{"formula": "β-Si₃N₄", "case": "Ge_Si-Hᵢ complex, charge 0, spin 1/2, about Cs symmetry, nucleus: N with 2 Si at 1.72 Å and 1 Ge at 1.85 Å, 1.85 Å from the atom with the most spin", "xc": "r2SCAN on HSE06 geometries", "remark": "this charge is never the stable one; in a test radical the isotropic part was over 25% off the all-electron value", "¹⁴N Fermi contact hyperfine constant [MHz]": 14.7, "¹⁴N anisotropic hyperfine constant b (A∥ = a + 2b) [MHz]": 8.34}